DFT results

Task: estimate the DFT (LDA) result for monoclinic HfGeSi4N8 in Pm (remark: doubtful: it includes the strain energy of another functional's geometry).
Answer: enthalpy of formation -1.26 eV atom⁻¹

Q: What does r²SCAN+rVV10 give for the (11-20) surface of TiWC2 in R-3m (7.6 Å film)?
A: The DOS near EF (about ±0.2 eV) is 0.460 states/eV per atom.

Q: What does DFT-PBE give for the (001) surface of Ta2VC3 in Immm (9.2 Å film)?
A: The DOS near EF (about ±0.2 eV) is 0.540 states/eV per atom.

Task: estimate the DFT-PBEsol result for a neutral O vacancy (site 3 of 3) in orthorhombic As2O5 in Fdd2 (28-atom cell, O-rich).
Answer: E_form 2.20 eV

Task: estimate the MACE-MPA-0 (machine-learned potential) result for orthorhombic ordered Mg0.5CdZn0.5SO in Amm2.
Answer: mean atomic volume 19.7 Å³ per atom

Q: What does DFT-PBEsol give for a (0001) film of VSi2 (about 8 Å thick, with Ta for the outermost V)?
A: The DOS near EF (about ±0.2 eV) is 0.704 states/eV per atom.

Task: estimate the DFT-PBEsol result for a neutral Pb self-interstitial in trigonal lead cadmium tin telluride (PbCdSnTe3) in P3m1 (24-atom cell, from the pure elements) (remark: doubtful).
Answer: E_form 1.45 eV

Task: estimate the DFT-PBE result for the (110) surface of fcc Ca in Fm-3m (5.9 Å film).
Answer: surface energy 0.53 J m⁻²